DFT results

DFT (r2SCAN) run on YTiRh (P4/nmm, no. 129) finished: E_surf for the lowest-energy termination of the most easily formed face = 0.94 J/m^2, work function of the most stable termination of the lowest-energy surface = 2.90 eV
r²SCAN+rVV10 run on Pd3ThTe4 (Pm-3n) finished: heat of formation = -0.7 eV/atom
r²SCAN+rVV10 run on RbIn3Br4 (P-1, no. 2) finished: V/N = 33 Å3/atom
DFT (r2SCAN) run on SrTaF7 (P2_1, no. 4) finished: heat of formation = -3.8 eV/atom
r²SCAN+rVV10 run on LiNi2Sn (Fm-3m), (111) surface, no spin finished: surface energy per unit area = 1.4 J/m^2
VASP (PBEsol with hybrid band edges) run on Ge–50% Si alloy with boron doping of 10^17.1 cm⁻³, grown at 450 °C and a hydrogen partial pressure of 10^−4 bar finished: log10 of the hole concentration in cm⁻³ = 17.08, acceptor ionization energy = 0.0172 eV, dopant chemical potential relative to saturation = -0.105 eV
effective-mass theory with HSE06 parameters and dopant level, in ionisation statistics run on InP (dopant: Cd, doping level: 1×10¹⁴/cm³, strain: +0.52%) finished: carrier freeze-out temperature = 58.3 K
the study of doping limits (r²SCAN+rVV10, against HSE06's band edges) run on LaCuS2 (R-3m, no. 166) finished: p-type pinning energy relative to the VBM = 1.22 eV, n-type doping limit (E_CBM − EF) = 1.61 eV
r²SCAN+rVV10 run on AlSbO4 (P2/c), (011) surface finished: surface energy per unit area = 1.8 J/m^2
DFT (r2SCAN) run on ThCoP (Pnma, no. 62) finished: net magnetic moment μ = 0.0 μB per atom
r²SCAN+rVV10 run on Ac2O2Te (I4/mmm, no. 139) finished: crystallographic density Dx = 8.38 g/cm3, E_compound − E_competing phases = -244 meV/atom, cohesive energy = 6.50 eV/atom
r²SCAN+rVV10 run on LiBiWO6 (P312, no. 149) finished: net magnetic moment μ = 0.0 μB per atom
DFT (r2SCAN) run on MgPt3B (P4mm, no. 99) finished: crystallographic density Dx = 13.97 g/cm3, cohesive energy = 5.50 eV/atom, electronic density of states at the Fermi level N(EF) = 0.319 per eV per atom
Our DFT code (r²SCAN) run on SnSe grown at 300 °C (anion share 1) with Tl at a doping level of 10^17 cm⁻³ (remark: an upper limit) finished: log10 of the compensating charge density in cm⁻³ = 12
hybrid DFT (HSE06) run on LuSnSbO6 (Pna2_1, no. 33) finished: calculated smallest valence-to-conduction band separation at the same k-point = 4.14 eV
DFT (r2SCAN) run on Ca3SiO (Pm-3m, no. 221) finished: crystallographic density Dx = 2.64 g/cm3, E_compound − E_competing phases = -25 meV/atom, cohesive energy = 4.39 eV/atom
HSE06+D3 run on Tl6Se2IBr (Pmn21) finished: V/N = 32 Å3/atom
DFT (r2SCAN) run on Mg4Rh4Pd3P6 (Pm-3n, no. 223) finished: heat of formation = -0.7 eV/atom
DFT (r2SCAN) run on CoRhGe (Pnma, no. 62) finished: heat of formation = -0.2 eV/atom
DFT (r2SCAN) run on tetragonal CsPb2Cl5 finished: crystallographic density Dx = 4.82 g/cm3, E_compound − E_competing phases = -12 meV/atom, cohesive energy = 3.25 eV/atom
hybrid DFT (HSE06) run on K2CuNbSe4 (Fddd, no. 70) finished: calculated band gap = 1.9 eV
DFT (r2SCAN) run on FeB-type TiB finished: net magnetic moment μ = 0.0 μB per atom
DFT (PBE) run on BaIr (P6_3/mmc, no. 194), (10-10) slab finished: electron work function = 2.0 eV
VASP (PBEsol with hybrid band edges) run on MoS2 grown at 1000 °C (anion share 1) with As at a doping level of 10^18.35 cm⁻³ (remark: in holes, at the solubility limit) finished: base-10 logarithm of the doping limit per cm³ = 14.87
r²SCAN+rVV10 run on BaCN2 (Pa-3, no. 205) finished: crystallographic density Dx = 3.97 g/cm3, cohesive energy = 5.85 eV/atom; vs experiment: BaCN2 (orthorhombic, Pn21a or Pnma): density 3.11 g/cm³ (single crystal, X-ray density, X-ray diffraction)
Quantum ESPRESSO (PBE, equivalent core) run on H2N–Si–O–Si–H dimers finished: core-level shift (CLS) of O 1s = -0.67 eV, Si 2p XPS shift of the left-hand atom = 1.57 eV
DFT (r2SCAN) run on HfOsSi (P-62m, no. 189) finished: calculated band gap = 0.0 eV
DFT (r2SCAN) run on NiPtSb2 (P-3m1, no. 164) finished: calculated band gap = 0.0 eV
r²SCAN+rVV10 run on LaIn3 (Pm-3m, no. 221), (111) slab finished: electron work function = 3.7 eV
VASP (RPBE) run on Pt/Pd(111) with an interlayer of Rh and +0.5% strain on the slab finished: d-band centre position Ed = -2.15 eV, minimum exchange energy with the second layer = 0.17 eV, vertical distance of OH above the scaling line = 0.17 eV, overpotential for oxygen electroreduction = 0.638 V
Our DFT code (r²SCAN) run on silicon (dopant: gallium, concentration: 10^17.8 atoms/cm³, growth temperature: 1200 °C) (remark: in holes, at the solubility limit) finished: base-10 logarithm of the doping limit per cm³ = 20.51
optB86b-vdW run on LuOCl (R-3m, no. 166) finished: net magnetic moment μ = 0.0 μB per atom